First-principles data

tetragonal (P42/nmc) ZrO2 with Sc on 6.25% of the cation sites and compensating vacancies on 1.56% of the O sites, clamped to the polar phase's (111) plane at -1% biaxial strain, in its own lowest orientation, one quasi-random Zr30Sc2O63 cell
functional: LDA
remark: the same calculation in r2SCAN+rVV10 missed its lab check
energy relative to the polar Pca21 film: -14.7 meV per formula unit

Pbcn-phase HfO2, pinned to the (001) surface mesh of the polar phase at -3% biaxial strain, own lowest-energy film orientation
functional: HSE06 on r2SCAN+rVV10 geometries
remark: not checked against measurements
energy relative to the polar Pca21 film: -83.7 meV per formula unit

Mg-substituted polar orthorhombic HfO2 with Mg on 3.12% of cation sites and 1.56% of the O sites vacant to compensate it, epitaxial constraint: polar phase (001), biaxial strain -3%, orientation of lowest energy for this phase, 1 SQS, Hf31MgO63
functional: HSE06 on r2SCAN+rVV10 geometries
remark: not checked against measurements
energy relative to the polar Pca21 film: -72.1 meV per formula unit

Ti-doped t-HfO2 (P42/nmc, 6.25% Ti on cation sites), epitaxial constraint: polar phase (001), biaxial strain -3%, orientation of lowest energy for this phase, 1 SQS, Hf30Ti2O64
functional: r²SCAN
remark: the same calculation in r2SCAN+rVV10 missed its lab check; the tetragonal cell is distorted, and is tetragonal only on average
energy relative to the polar Pca21 film: 20.6 meV per formula unit

Ti-doped t-ZrO2 (P42/nmc, 6.25% Ti on cation sites), epitaxial constraint: polar phase (001), biaxial strain +1%, orientation of lowest energy for this phase, 1 SQS, Zr30Ti2O64
functional: LDA
remark: the same calculation in r2SCAN+rVV10 missed its lab check; the tetragonal cell is distorted, and is tetragonal only on average
energy relative to the polar Pca21 film: 19.2 meV per formula unit

polar orthorhombic (Pca21) ZrO2 with Ba on 3.12% of the cation sites and compensating vacancies on 1.56% of the O sites, clamped to the polar phase's (111) plane at +1% biaxial strain, in its own lowest orientation, one quasi-random Zr31BaO63 cell
functional: GGA-PBEsol
remark: not checked against measurements
energy relative to the polar Pca21 film: 0.0 meV per formula unit

monoclinic (P21/c) Hf0.5Zr0.5O2 with Ga on 6.25% of the cation sites and compensating vacancies on 1.56% of the O sites, clamped to the polar phase's (001) plane at 0% biaxial strain, in its own lowest orientation, one quasi-random Hf15Zr15Ga2O63 cell
functional: LDA
remark: not checked against measurements
energy relative to the polar Pca21 film: -30.7 meV per formula unit

Y-substituted polar orthorhombic ZrO2 with Y on 6.25% of cation sites and 1.56% of the O sites vacant to compensate it, epitaxial constraint: polar phase (111), biaxial strain 0%, orientation of lowest energy for this phase, 1 SQS, Zr30Y2O63
functional: r2SCAN+rVV10
remark: not checked against measurements
energy relative to the polar Pca21 film: 0.0 meV per formula unit

yttrium-doped Hf0.5Zr0.5O2, antipolar orthorhombic phase (Pbca), 6.25% of cation sites doped, 1.56% of oxygen sites vacant as compensation, epitaxial constraint: polar phase (111), biaxial strain -3%, orientation of lowest energy for this phase, 1 SQS, Hf15Zr15Y2O63
functional: r²SCAN
remark: not checked against measurements
energy relative to the polar Pca21 film: -8.9 meV per formula unit